HSE06 hybrid DFT gives the (10$\bar{1}$0) surface of hexagonal Bi$_{2}$Mg$_{6}$Rh (#189) (14.0 Å thick film) a near-Fermi-level density of states (DOS, window half-width ≈ 0.2 eV) of 0.148 states/eV per atom.

DFT (PBEsol) gives the (100) surface of tetragonal Fe$_{2}$NiPt (#119) (3.7 Å thick film) a near-Fermi-level density of states (DOS, window half-width ≈ 0.2 eV) of 1.080 states/eV per atom, a spin polarization near the Fermi level of -57.37 % and a largest single-site spin moment (m$_{max}$) of 2.998 Bohr magnetons.

DFT (PBEsol) gives a slab cut parallel to the (001) plane of ordered Ta$_{0.8}$Nb$_{0.2}$C (thickness ≈ 9 Å, V substituted for the outermost Ta) a near-Fermi-level density of states (DOS, window half-width ≈ 0.2 eV) of 0.547 states/eV per atom.

r2SCAN+SOC predicts that the (100) surface of orthorhombic Nb$_{2}$Ru$_{5}$Ta (#55) (13.5 Å thick film) has a near-Fermi-level density of states (DOS, window half-width ≈ 0.2 eV) of 0.614 states/eV per atom.

HSE06 hybrid DFT gives the (110) surface of monoclinic Ag$_{8}$MgSn$_{2}$ (#12) (7.9 Å thick film) a near-Fermi-level density of states (DOS, window half-width ≈ 0.2 eV) of 0.348 states/eV per atom.

HSE12 gives the (10-10) surface of Ba2Pt4InSn (P-3m1) (8.0 Å film) (remark: doubtful) a near-Fermi-level density of states (DOS, window half-width ≈ 0.2 eV) of 0.281 states/eV per atom.

r2SCAN+SOC gives the (110) surface of half-Heusler MgPdSb (19.9 Å thick film) a near-Fermi-level density of states (DOS, window half-width ≈ 0.2 eV) of 0.411 states/eV per atom.

AM05 predicts that the (100) surface of monoclinic CO$_{5}$Sc$_{5}$ (#12) (4.7 Å thick film) has a near-Fermi-level density of states (DOS, window half-width ≈ 0.2 eV) of 0.223 states/eV per atom.

r2SCAN+D4+SOC predicts that the (100) surface of monoclinic Al$_{7}$Ga$_{5}$ (#12) (6.6 Å thick film) (remark: doubtful) has a near-Fermi-level density of states (DOS, window half-width ≈ 0.2 eV) of 0.447 states/eV per atom.

r2SCAN meta-GGA predicts that the (100) surface of Sc2Ru3In (Cmmm) (6.6 Å film) has a near-Fermi-level density of states (DOS, window half-width ≈ 0.2 eV) of 1.002 states/eV per atom.

HSE06 hybrid DFT gives a slab cut parallel to the (010) plane of PdTi (with a thickness of about 11 Å, orientation given in the ordered crystal's own axes) a near-Fermi-level density of states (DOS, window half-width ≈ 0.2 eV) of 0.795 states/eV per atom.

HSE06 hybrid DFT gives the (10$\bar{1}$1) surface of rhombohedral Nb$_{6}$Ru$_{7}$ (#166) (4.4 Å thick film) a near-Fermi-level density of states (DOS, window half-width ≈ 0.2 eV) of 0.708 states/eV per atom.

HSE06 hybrid DFT predicts that the (110) surface of tetragonal CHfN$_{3}$Zr$_{3}$ (#99) (9.1 Å thick film) has a near-Fermi-level density of states (DOS, window half-width ≈ 0.2 eV) of 0.211 states/eV per atom.

r2SCAN meta-GGA gives a (001) film of Ni2Al5 (about 10 Å thick) a near-Fermi-level density of states (DOS, window half-width ≈ 0.2 eV) of 0.355 states/eV per atom.

DFT (PBEsol) gives the (001) surface of TiCo (Cmcm) (7.9 Å film) a near-Fermi-level density of states (DOS, window half-width ≈ 0.2 eV) of 0.897 states/eV per atom.

HSE06 hybrid DFT gives tetragonal CoPd$_{2}$ (#139) a near-Fermi-level density of states (DOS, window half-width ≈ 0.2 eV) of 0.286 states/eV per atom, a spin polarization near the Fermi level of -26.15 % and a largest single-site spin moment (m$_{max}$) of 2.448 Bohr magnetons.

rev-vdW-DF2 gives a slab cut parallel to the (110) plane of Si$_{2}$Y (thickness ≈ 8 Å, Lu substituted for the outermost Y) a near-Fermi-level density of states (DOS, window half-width ≈ 0.2 eV) of 0.443 states/eV per atom.

DFT (PBEsol) predicts that a (100) film of YZnSn2 (about 9 Å thick, with Ge for the outermost Sn) has a near-Fermi-level density of states (DOS, window half-width ≈ 0.2 eV) of 0.477 states/eV per atom.

DFT (PBEsol) predicts that trigonal AuBa$_{6}$Pt$_{2}$ (#162) has a near-Fermi-level density of states (DOS, window half-width ≈ 0.2 eV) of 0.633 states/eV per atom, a Voigt–Reuss–Hill shear modulus of 6.67 GPa, an isotropic Young's modulus in the Voigt–Reuss–Hill (VRH) scheme of 17.33 GPa, a c$_{11}$ of 34.66 GPa, a c$_{12}$ of 11.08 GPa and a c$_{13}$ of 7.53 GPa.

r2SCAN meta-GGA gives the (11$\bar{2}$0) surface of trigonal Au$_{3}$BiIn$_{3}$Sb$_{2}$ (#156) (4.6 Å thick film) (remark: doubtful) a near-Fermi-level density of states (DOS, window half-width ≈ 0.2 eV) of 0.504 states/eV per atom.

r2SCAN meta-GGA gives the (110) surface of tetragonal HfMg$_{3}$Pd$_{4}$ (#123) (6.9 Å thick film) a near-Fermi-level density of states (DOS, window half-width ≈ 0.2 eV) of 0.474 states/eV per atom.

r2SCAN meta-GGA gives the (001) surface of monoclinic Al$_{8}$CoCu$_{2}$ (#12) (5.0 Å thick film) a near-Fermi-level density of states (DOS, window half-width ≈ 0.2 eV) of 0.374 states/eV per atom.

HISS+SOC gives the (100) surface of Sc2Pt2Ga (Immm) (4.2 Å film) a near-Fermi-level density of states (DOS, window half-width ≈ 0.2 eV) of 0.524 states/eV per atom.

r2SCAN+rVV10 predicts that the (001) surface of tetragonal HfNbSn (#139) (15.2 Å thick film) has a near-Fermi-level density of states (DOS, window half-width ≈ 0.2 eV) of 0.433 states/eV per atom.

MS-PBEl predicts that the (001) surface of monoclinic C$_{3}$Nb$_{2}$Zr$_{2}$ (#12) (10.7 Å thick film) has a near-Fermi-level density of states (DOS, window half-width ≈ 0.2 eV) of 0.597 states/eV per atom.

r2SCAN+rVV10 gives the (110) surface of Ra2YMoO6 (Fm-3m) (11.9 Å film) a near-Fermi-level density of states (DOS, window half-width ≈ 0.2 eV) of 0.548 states/eV per atom.

vdW-DF-cx predicts that a (110) film of LaCu2 (about 13 Å thick) has a near-Fermi-level density of states (DOS, window half-width ≈ 0.2 eV) of 0.697 states/eV per atom.

SOGGA gives a (110) film of TiCo2Si (about 8 Å thick, with Fe for the outermost Co) (remark: doubtful) a near-Fermi-level density of states (DOS, window half-width ≈ 0.2 eV) of 0.773 states/eV per atom.

DFT (PBEsol) predicts that the (010) surface of orthorhombic Pt$_{2}$Si$_{3}$Ta (#26) (9.3 Å thick film) has a near-Fermi-level density of states (DOS, window half-width ≈ 0.2 eV) of 0.424 states/eV per atom.

HSE06 hybrid DFT gives the (001) surface of orthorhombic Al$_{4}$FeLa (#51) (20.7 Å thick film) a near-Fermi-level density of states (DOS, window half-width ≈ 0.2 eV) of 0.414 states/eV per atom.

HSE12s gives the (100) surface of tetragonal Ga$_{2}$HfY$_{2}$ (#127) (18.2 Å thick film) a near-Fermi-level density of states (DOS, window half-width ≈ 0.2 eV) of 0.794 states/eV per atom.

vdW-DF3-opt2 gives a slab cut parallel to the (100) plane of RuVW (around 8 Å in thickness) a near-Fermi-level density of states (DOS, window half-width ≈ 0.2 eV) of 0.991 states/eV per atom.